Simulation summary

rev-vdW-DF2 on r2SCAN+rVV10 geometries predicts that the reaction La-O + H2 → La-H + H-O of one molecule with one La-O bond in LaAlO3 glass (site: one bond selected for low TS energy, length: 2.79 Å, attacked La neighbours: 6 O, leaving O neighbours: 4 La, angles to the bond at O: 87°, 127°, 130°) (remark: barely checked against measurements; a learned potential made the glass; probably about 0.2 eV too low, to judge by coupled cluster on molecules; the search is unsure in glasses with a metal; the attacked bond doesn't fully break) has a barrier height ΔE‡ relative to the infinitely separated molecule and glass of 0.36 eV and an activation energy relative to the molecule's lowest-energy state next to the bond of 0.33 eV.
BEEF-vdW on rescaled rev-vdW-DF2 geometries gives S in-diffusion at Sc-terminated ScSi(010) (lattice parameters c < a < b, S coverage 1.7 nm⁻², from the lowest-energy surface site to the lowest-energy site no deeper than 2.15 Å) (remark: not checked against measurements; run without spin, though it may be magnetic; a whole plane shifted sideways, so it may depend on the slab's size; a lower route may have been missed; the saddle leads to a state with a displaced host atom) an energy barrier for the entire pathway, neglecting zero-point vibrational energy of 4.03 eV.